DFT results

| Crystal | System | Functional | Result |
|---|---|---|---|
| [Ce(C3H6NO3)(H2O)6]2+ (solvent: water) | capped square antiprismatic, doublet, ligand bound by 1 alcohol OH, 1 amine N and 1 carboxyl O, protonated at coordinated alcohol O; ligand, in any protonation state: L-serinate | B3LYP-D4/C-PCM with 12 explicit outer waters | mean bond length from Ce to the ligand's carboxyl O 2.525 Å; mean bond length from Ce to the ligand's amine N 2.673 Å; mean bond length from Ce to the ligand's alcohol OH 2.685 Å; mean bond length from Ce to water 2.623 Å; number of hydrogen bonds donated to the outer waters 12; number of hydrogen bonds accepted from the outer waters 5 |
| [Ce(C2O4)3(H2O)2]³⁻(aq) | dodecahedral, doublet, ligand bound by 6 carboxyl O; ligand, in any protonation state: oxalate | B3LYP-D4/C-PCM with 12 explicit outer waters | mean bond length from Ce to the ligand's carboxyl O 2.510 Å; mean bond length from Ce to water 2.620 Å; number of hydrogen bonds donated to the outer waters 4; number of hydrogen bonds accepted from the outer waters 12 |